HISS run on a Si dangling bond (backed by two Si and one Ge) with added H near the interface of HfO2/SiO2 on Si0.75Ge0.25(001) strained to Si, 0.5 Å into the Si0.75Ge0.25 from interface 1, the upper (001) face of Si0.75Ge0.25 against SiO2 (remark: one site in one model; shallow levels aren't counted; a lower structure may be missing) finished: charge state stable throughout the band gap of Si0.75Ge0.25 = 0.00 e
r2SCAN run on Si dangling bond (backed by two O and one Si) with B in place of the Si near the interface of SiO2 on Si0.75Ge0.25(110) strained to Si, 1.4 Å into the amorphous SiO2 from interface 1 (remark: one site in one model; shallow levels aren't counted) finished: charge state stable throughout the band gap of Si0.75Ge0.25 = 0.00 e